Crystal  Space group  Functional  Remark  Result
TaPt  Pm-3m  r2SCAN meta-GGA  doubtful: the cell is unstable against strain in DFT  second-order elastic constant C11 120.8 GPa; second-order elastic constant C12 314.9 GPa; second-order elastic constant C44 14.11 GPa
CaAu4Sb2  R-3m  PET-MAD-S 1.6 (machine-learned potential)  -  second-order elastic constant C11 112.0 GPa; second-order elastic constant C12 100.8 GPa; second-order elastic constant C13 48.65 GPa; second-order elastic constant C33 74.56 GPa; second-order elastic constant C44 6.41 GPa
CaSn2Bi2  P63/mmc  MACE-MPA-0 (machine-learned potential)  doubtful: the cell is unstable against strain in DFT  second-order elastic constant C11 33.26 GPa; second-order elastic constant C12 21.07 GPa; second-order elastic constant C13 26.14 GPa; second-order elastic constant C33 44.42 GPa; second-order elastic constant C44 -1.21 GPa
YSiGe  P6_3/mmc  PET-OMAD-S (machine-learned potential)  -  second-order elastic constant C11 100.7 GPa; second-order elastic constant C12 113.2 GPa; second-order elastic constant C13 35.93 GPa; second-order elastic constant C33 130.9 GPa; second-order elastic constant C44 31.37 GPa
TaMoSi2C4  P3m1  SevenNet-0 (machine-learned potential)  -  second-order elastic constant C11 268.1 GPa; second-order elastic constant C12 139.9 GPa; second-order elastic constant C13 182.3 GPa; second-order elastic constant C33 329.1 GPa; second-order elastic constant C44 -37.63 GPa
Ru3Co2Ag5  R-3m  MACE-MPA-0 (machine-learned potential)  -  second-order elastic constant C11 226.1 GPa; second-order elastic constant C12 123.1 GPa; second-order elastic constant C13 51.25 GPa; second-order elastic constant C33 192.5 GPa; second-order elastic constant C44 26.92 GPa
CaPd4O8  R-3m  MACE-MPA-0 (machine-learned potential)  -  second-order elastic constant C11 95.15 GPa; second-order elastic constant C12 173.5 GPa; second-order elastic constant C13 32.38 GPa; second-order elastic constant C33 79.95 GPa; second-order elastic constant C44 -1.81 GPa
Lu2AsBi  P4/nmm  HSE06 hybrid DFT  doubtful: the cell is unstable against strain in DFT  second-order elastic constant C11 -169.0 GPa; second-order elastic constant C12 276.9 GPa; second-order elastic constant C13 30.82 GPa; second-order elastic constant C33 74.16 GPa; second-order elastic constant C44 -9.67 GPa